Crystal & Symmetry & System & Functional & Isotropic average of the lattice thermal conductivity κl at 300 K from MLP-based BTE calculations [W m⁻¹ K⁻¹] & MLIP-BTE lattice thermal conductivity κL in the best-conducting direction at 300 K [W m⁻¹ K⁻¹] & Boltzmann-transport lattice thermal conductivity κl along the poorest-conducting direction at 300 K from a machine-learned force field [W m⁻¹ K⁻¹] & Lattice thermal conductivity anisotropy ratio κ_max/κ_min at 300 K (BTE, machine-learned potential) & Mean phonon thermal conductivity κph at 300 K for isotopically pure material (Boltzmann transport, machine-learned force field) [W m⁻¹ K⁻¹] & avg. phonon linewidth/frequency (300 K, BTE, ML potential) [%] \\
\hline
orthorhombic LaI3 & Cmcm, orthorhombic & temperature: 300 & Boltzmann equation in PET-MAD (on a structure that the potential relaxed and DFT didn't) & 1.10 & 1.60 & 0.30 & 5.40 & 1.10 & 3.3 \\
monoclinic Ba2Sn3O8 & C2/m, monoclinic & temperature: 300 & Boltzmann equation in PET-MAD, on a structure that the potential relaxed and DFT didn't & 6.30 & 7.48 & 5.38 & 1.39 & 6.36 & 1.8 \\
tetragonal PbPoO3 & P41, tetragonal & temperature: 300 & Boltzmann equation in PET-MAD, on a structure that the potential relaxed and DFT didn't & 0.97 & 1.06 & 0.93 & 1.15 & 0.97 & 6.4 \\
monoclinic CsCuTeO3 & C2/m, monoclinic & temperature: 300 & Boltzmann equation in PET-MAD, on a structure that the potential relaxed and DFT didn't & 0.50 & 0.69 & 0.40 & 1.71 & 0.51 & 6.7 \\
BaSc2S4 & P2/m & temperature: 300 & Boltzmann equation in PET-MAD, on a structure that the potential relaxed and DFT didn't & 3.94 & 5.19 & 2.70 & 1.92 & 3.95 & 1.8 \\
tetragonal NaLuF4 & I41/amd, tetragonal & temperature: 300 & Boltzmann equation in PET-MAD, on a structure that the potential relaxed and DFT didn't & 3.16 & 3.30 & 3.09 & 1.07 & 3.16 & 5.5 \\
rhombohedral AgPaO3 & R-3c, rhombohedral & temperature: 300 & Boltzmann equation in PET-MAD, on a structure that the potential relaxed and DFT didn't & 4.01 & 4.26 & 3.89 & 1.10 & 4.02 & 2.8 \\
hexagonal NaHg2O2I & P6222, hexagonal & temperature: 300 & Boltzmann equation in PET-MAD, on a structure that the potential relaxed and DFT didn't & 1.88 & 2.32 & 1.02 & 2.28 & 1.89 & 4.2 \\
trigonal Rb2LiCoF6 & P-3m1, trigonal & temperature: 300 & Boltzmann equation in PET-MAD, on a structure that the potential relaxed and DFT didn't & 1.76 & 2.64 & 1.31 & 2.01 & 1.78 & 3.9 \\
LiRhF4 & Cmmm & temperature: 300 & Boltzmann equation in PET-MAD, on a structure that the potential relaxed and DFT didn't & 10.05 & 20.98 & 2.02 & 10.40 & 10.07 & 3.3 \\
trigonal Sr3La2Br12 & P-3, trigonal & temperature: 300 & Boltzmann equation in PET-MAD, on a structure that the potential relaxed and DFT didn't & 0.85 & 0.89 & 0.82 & 1.08 & 0.85 & 3.9 \\
wolframite-type GaTaO4 & - & temperature: 300 & Boltzmann equation in PET-MAD, on a structure that the potential relaxed and DFT didn't & 9.88 & 12.48 & 7.15 & 1.75 & 9.91 & 1.8 \\